Simulation summary

[optB88-vdW//r²SCAN+rVV10] bare W(110), reaction [C4H10O3P]H* + Hf(NMe2)4 → [C4H10O3P]Hf(NMe2)3* + HNMe2 (Hf(NMe2)4 = tetrakis(dimethylamido)hafnium) at a full inhibitor layer of butylphosphonic acid (bound by BuPO3H2 → PC4H10O3* + ½ H2; 5.4 per nm²), 1.48 nm² cell (remark: not checked against measurements; from a constrained structure, not a true saddle): ETS − E(separated reactants) = 4.29 eV, activation barrier from the adsorbed state = 5.26 eV
[r²SCAN+rVV10] OH-terminated amorphous SiO2 (4.1 OH nm⁻²), reaction [C2H3O2]* + AlMe3 → Me* + [C2H3O2]AlMe2 (AlMe3 = trimethylaluminium) at a full inhibitor layer of acetic acid (bound by AcOH + OH* → C2H3O2* + H2O; 3.4 per nm²), supercell area of 1.45 nm² (remark: not checked against measurements; from a constrained structure, not a true saddle; one patch of a glass that a learned potential made; the slab has a lower form): ETS − E(separated reactants) = -0.05 eV, activation barrier from the adsorbed state = 1.20 eV